DFT results

formula  method  excess volume per unit area [Å]
asymmetric 33.6° grain boundary (-2 -13 5)/(-3 -3 2) (Σ33) in fcc Ag  DFT (r2SCAN)  0.36